Simulation summary

The reaction [C4H9S]* + MoO2Cl2 → Cl* + [C4H9S]MoO2Cl at a full inhibitor layer of butanethiol (bound by BuSH → C4H9S* + H*; 0.8 per nm²) on clean a-HfO2 surface (1.19 nm² cell, gas at 10 Pa) was studied in transition-state theory on HSE06-D3(BJ)//r2SCAN+rVV10 (remark: not checked against measurements; an unconfirmed saddle; one patch of a glass that a learned potential made; with estimated vibrations), where its Arrhenius E_a of the reaction from the adsorbed state at 400 °C equals 1.44 eV, its log10 of the rate constant from the adsorbed state in s⁻¹ at 400 °C equals 2.4 and its log10 of the reactive uptake coefficient at 400 °C equals 0.0.

Within transition-state theory on ωB97M-V//r2SCAN+rVV10, the reaction C4H9S* + H2O → BuSH + OH* at a full inhibitor layer of butanethiol (bound by BuSH + OH* → C4H9S* + H2O; 3.0 per nm²) on hydroxylated monoclinic ZrO2 (-111) surface with a bridging OH density of 4.5 nm⁻² (1.33 nm² cell, gas at 10 Pa) (remark: r2SCAN+rVV10 missed its lab check on layers' densities and losses) is found to have an Arrhenius E_a of the reaction from the adsorbed state at 250 °C of 0.61 eV, a log10 of the rate constant from the adsorbed state in s⁻¹ at 250 °C of 6.4, a log10 of the rate constant of the reverse reaction in s⁻¹ at 250 °C of 9.9, an activation energy from the local Arrhenius slope for gaseous product desorption at 250 °C of 0.98 eV, a log10 of the rate coefficient for desorption of the gaseous product in s⁻¹ at 250 °C of 8.2 and a log10 of the reactive uptake coefficient at 250 °C of -3.6.

Within transition-state theory on rev-vdW-DF2//r2SCAN+rVV10, the reaction SiMe3(NMe2) → C5H14NSi* + H* (by C-H scission; SiMe3(NMe2) = (dimethylamino)trimethylsilane) on Co(0001), with a full layer of H in fcc hollows (0.84 nm² cell, gas at 10 Pa) (remark: this method missed its lab check on sticking probabilities; another reaction may be faster) is found to have an Arrhenius E_a of the reaction from the adsorbed state at 250 °C of 1.81 eV, a log10 of the rate constant from the adsorbed state in s⁻¹ at 250 °C of -4.7 and a log10 of the reactive uptake coefficient at 250 °C of -16.8.

The reaction O-H* + SiH3Me → O-SiH2Me* + H2 (SiH3Me = methylsilane) on methylated amorphous SiO2 with 2.8 Si-CH3/nm² and 1.4 OH/nm² (model of SiOCH) (1.45 nm² cell, gas at 10 Pa) was studied in transition-state theory on optB88-vdW//r2SCAN+rVV10 (remark: r2SCAN+rVV10 missed its lab check on sticking probabilities; one patch of a glass that a learned potential made; the slab may have a lower form), where its Arrhenius E_a of the reaction from the adsorbed state at 250 °C equals 1.58 eV, its log10 of the rate constant from the adsorbed state in s⁻¹ at 250 °C equals -3.9, its log10 of the rate constant of the reverse reaction in s⁻¹ at 250 °C equals -13.5 and its log10 of the reactive uptake coefficient at 250 °C equals -14.5.

Within transition-state theory on optB88-vdW//r2SCAN+rVV10, the reaction Mo(PhEt)2 → Mo(PhEt)* + PhEt (with further changes of bonds; Mo(PhEt)2 = bis(ethylbenzene)molybdenum) on Si(100)-2×1:H, with a single H on every dimer atom (1.18 nm² cell, gas at 10 Pa) (remark: r2SCAN+rVV10 missed its lab check on sticking probabilities; a lower path may exist; an electron probably moves on adsorption; crowded by its periodic images; from a constrained structure, not a true saddle; with estimated vibrations) is found to have an Arrhenius E_a of the reaction from the adsorbed state at 250 °C of 1.81 eV and a log10 of the rate constant from the adsorbed state in s⁻¹ at 250 °C of -5.2.

The reaction OH* + imidazole → N2C3H3* + H2O on a-Al2O3 with an OH site density of 7.2 sites/nm² (1.11 nm² cell, gas at 10 Pa) was studied in transition-state theory on ωB97M-V//r2SCAN+rVV10 (remark: r2SCAN+rVV10 missed its lab check on sticking probabilities; one patch of a glass that a learned potential made; other bonds change too; the slab has a lower form), where its Arrhenius E_a of the reaction from the adsorbed state at 250 °C equals 1.45 eV, its log10 of the rate constant from the adsorbed state in s⁻¹ at 250 °C equals -2.2, its log10 of the rate constant of the reverse reaction in s⁻¹ at 250 °C equals 11.8 and its log10 of the reactive uptake coefficient at 250 °C equals -9.3.

The reaction MoOCl4 → MoOCl3* + Cl* at a full inhibitor layer of butanethiol (bound by BuSH → C4H9* + S* + ½ H2; 2.7 per nm²), less one molecule per cell, on clean W(110) surface (1.48 nm² cell, gas at 10 Pa) was studied in transition-state theory on optB88-vdW//r2SCAN+rVV10 (remark: not checked against measurements; with estimated vibrations), where its Arrhenius E_a of the reaction from the adsorbed state at 400 °C equals 0.21 eV, its log10 of the rate constant from the adsorbed state in s⁻¹ at 400 °C equals 11.6 and its log10 of the gross forward rate per site in s⁻¹ at 400 °C, not corrected for the reverse reaction equals 4.1.

Within transition-state theory on r2SCAN+rVV10, the reaction Ru(PhEt)(Et-chd) → Ru(PhEt)* + Et-chd* (Ru(PhEt)(Et-chd) = (1-ethyl-1,4-cyclohexadiene)(ethylbenzene)ruthenium) at a full inhibitor layer of (dimethylamino)trimethylsilane (bound by SiMe3(NMe2) → SiC5H14N* + ½ H2; 1.9 per nm²) on clean Ru(0001) surface (1.57 nm² cell, gas at 10 Pa) (remark: not checked against measurements; from a constrained structure, not a true saddle; the inhibitors move aside, over an unknown barrier; with estimated vibrations) is found to have an Arrhenius E_a of the reaction from the adsorbed state at 250 °C of 2.24 eV, a log10 of the pre-exponential factor for the reaction from the adsorbed state in s⁻¹ at 250 °C of 15.0, a log10 of the rate constant from the adsorbed state in s⁻¹ at 250 °C of -6.6 and a log10 of the reactive uptake coefficient at 250 °C of -23.5.

The reaction [C4H9S]* + Hf(NMe2)4 → NMe2* + [C4H9S]Hf(NMe2)3 (Hf(NMe2)4 = tetrakis(dimethylamido)hafnium) at a full inhibitor layer of butanethiol (bound by BuSH → C4H9S* + ½ H2; 5.6 per nm²) on clean Cu(110) surface (1.08 nm² cell, gas at 10 Pa) was studied in transition-state theory on r2SCAN+rVV10 (remark: not checked against measurements; a structure isn't fully relaxed; a surface atom is drawn up, over an unknown barrier; an inhibitor lifts off the surface, over an unknown barrier; from a constrained structure, not a true saddle; includes a rearrangement of the surface; the top may be a constrained point on the way into the layer; with estimated vibrations), where its Arrhenius E_a of the reaction from the adsorbed state at 250 °C equals 2.64 eV, its log10 of the pre-exponential factor for the reaction from the adsorbed state in s⁻¹ at 250 °C equals 9.9, its log10 of the rate constant from the adsorbed state in s⁻¹ at 250 °C equals -15.6 and its log10 of the reactive uptake coefficient at 250 °C equals -30.5.

Within transition-state theory on r2SCAN+rVV10, the reaction [C2H3O2]* + Hf(NMe2)4 → NMe2* + [C2H3O2]Hf(NMe2)3* (Hf(NMe2)4 = tetrakis(dimethylamido)hafnium) at a full inhibitor layer of acetic acid (bound by AcOH + OH* → C2H3O2* + H2O; 5.7 per nm²) on wurtzite CoO(0001) with 5.7 bridging OH per nm² (a model of native cobalt oxide) (1.40 nm² cell, gas at 10 Pa) (remark: not checked against measurements; an unconfirmed saddle; with estimated vibrations) is found to have an Arrhenius E_a of the reaction from the adsorbed state at 250 °C of 1.42 eV, a log10 of the pre-exponential factor for the reaction from the adsorbed state in s⁻¹ at 250 °C of 9.9, a log10 of the rate constant from the adsorbed state in s⁻¹ at 250 °C of -3.8, a log10 of the rate constant of the reverse reaction in s⁻¹ at 250 °C of 5.5 and a log10 of the gross forward rate per site in s⁻¹ at 250 °C, not corrected for the reverse reaction of -14.3.

The reaction MoO2Cl2 → MoO2Cl* + Cl* at a full inhibitor layer of butylphosphonic acid (bound by BuPO3H2 → PC4H10O3* + ½ H2; 5.9 per nm²), less one molecule per cell, on clean Mo(110) surface (1.54 nm² cell, gas at 10 Pa) was studied in transition-state theory on optB88-vdW//r2SCAN+rVV10 (remark: not checked against measurements; from a constrained structure, not a true saddle; the adsorbed precursor is ionized, so this holds only at about one per cell; the reference layer relaxed to a lower form; the top may be a constrained point on the way into the layer; with estimated vibrations), where its Arrhenius E_a of the reaction from the adsorbed state at 400 °C equals 1.83 eV, its log10 of the rate constant from the adsorbed state in s⁻¹ at 400 °C equals -1.9 and its log10 of the gross forward rate per site in s⁻¹ at 400 °C, not corrected for the reverse reaction equals -6.3.

Within transition-state theory on r2SCAN+rVV10, the reaction Mo(cht)(CO)3 → Mo(cht)(CO)2* + CO (Mo(cht)(CO)3 = tricarbonyl(cycloheptatriene)molybdenum) on amorphous Si3N4 with surface densities of 4.3 NH2 and 4.3 NH per nm² (1.16 nm² cell, gas at 10 Pa) (remark: this method missed its lab check on sticking probabilities; its edge-sharing tetrahedra may be unusually reactive; one patch of a glass that a learned potential made; the slab has a lower form) is found to have an Arrhenius E_a of the reaction from the adsorbed state at 250 °C of 1.48 eV, a log10 of the pre-exponential factor for the reaction from the adsorbed state in s⁻¹ at 250 °C of 12.2, a log10 of the rate constant from the adsorbed state in s⁻¹ at 250 °C of -2.0, a log10 of the rate constant of the reverse reaction in s⁻¹ at 250 °C of 5.5 and a log10 of the reactive uptake coefficient at 250 °C of -12.0.

Within transition-state theory on optB88-vdW//r2SCAN+rVV10, the reaction MoO2Cl2 → MoO2Cl* + Cl* at a full inhibitor layer of 1,3-dimethylimidazol-2-ylidene (bound by IMe → C5H7N2* + ½ H2; 3.4 per nm²), less one molecule per cell, on clean (100) surface of TiN (1.78 nm² cell, gas at 10 Pa) (remark: not checked against measurements; its electronic state is in doubt; with estimated vibrations) is found to have an Arrhenius E_a of the reaction from the adsorbed state at 400 °C of 1.04 eV, a log10 of the rate constant from the adsorbed state in s⁻¹ at 400 °C of 5.4, a log10 of the rate constant of the reverse reaction in s⁻¹ at 400 °C of 10.3 and a log10 of the gross forward rate per site in s⁻¹ at 400 °C, not corrected for the reverse reaction of 4.1.

Within transition-state theory on r2SCAN+rVV10, the reaction O-H* + Mo(NMe2)4 → O-Mo(NMe2)3* + HNMe2 (Mo(NMe2)4 = tetrakis(dimethylamido)molybdenum) on a-TiO2 with an OH site density of 4.1 sites/nm² (1.46 nm² cell, gas at 10 Pa) (remark: this method missed its lab check on sticking probabilities; a lower path may exist; an electron probably moves on adsorption; one patch of a glass that a learned potential made) is found to have an Arrhenius E_a of the reaction from the adsorbed state at 250 °C of 0.65 eV, a log10 of the pre-exponential factor for the reaction from the adsorbed state in s⁻¹ at 250 °C of 12.2 and a log10 of the rate constant from the adsorbed state in s⁻¹ at 250 °C of 6.0.

The reaction C2H3O2* + H2O → AcOH + OH* at a full inhibitor layer of acetic acid (bound by AcOH + OH* → C2H3O2* + H2O; 3.9 per nm²) on a-Ta2O5 with an OH site density of 4.7 sites/nm² (1.27 nm² cell, gas at 10 Pa) was studied in transition-state theory on rev-vdW-DF2//r2SCAN+rVV10 (remark: r2SCAN+rVV10 missed its lab check on layers' densities and losses; includes a rearrangement of the surface; one patch of a glass that a learned potential made; the reference surface relaxed to a lower form; the slab has a lower form), where its Arrhenius E_a of the reaction from the adsorbed state at 250 °C equals 0.09 eV and its log10 of the rate constant from the adsorbed state in s⁻¹ at 250 °C equals 11.8.

Within transition-state theory on ωB97M-V//r2SCAN+rVV10, the reaction O-H* + MoO2Cl2 → O-MoO2Cl* + HCl at a full inhibitor layer of acetic acid (bound by AcOH + OH* → C2H3O2* + H2O; 3.4 per nm²), less one molecule per cell, on amorphous WO3 with 4.1 OH per nm² (a model of tungsten's native oxide) (1.46 nm² cell, gas at 10 Pa) (remark: not checked against measurements; one patch of a glass that a learned potential made; with estimated vibrations) is found to have an Arrhenius E_a of the reaction from the adsorbed state at 400 °C of 0.91 eV, a log10 of the rate constant from the adsorbed state in s⁻¹ at 400 °C of 6.4, a log10 of the rate constant of the reverse reaction in s⁻¹ at 400 °C of 10.2 and a log10 of the reactive uptake coefficient at 400 °C of -5.1.